Computed values

A pair made of substitutional Se and substitutional B (SeSi–BSi) in Si (charge 0, spin 1/2, about Cs symmetry, nucleus: Si with 4 Si at 2.36 to 2.37 Å, 5.87 Å from the atom with the most spin, mean of 2 alike) was studied in DD-PBE0 on HSE06 geometries (remark: probably depends on the cell's size; the isotropic part lacks core polarization), where its ²⁹Si a_iso equals -15.2 MHz and its anisotropic HF interaction constant b for ²⁹Si (defined by A∥ = a + 2b) equals -0.40 MHz.
A pair made of a B atom occupying a C lattice site and an Al atom occupying a Si lattice site (BC–AlSi) in zinc-blende SiC (3C polytype, charge -1, spin 1/2, about C3v symmetry, nucleus: Si with 3 C at 1.89 to 1.91 Å and 1 B at 1.91 Å, 1.91 Å from the atom with the most spin, mean of 3 alike) was studied in HSE06 (remark: the isotropic part lacks core polarization), where its ²⁹Si a_iso equals 19.8 MHz and its anisotropic HF interaction constant b for ²⁹Si (defined by A∥ = a + 2b) equals -1.78 MHz.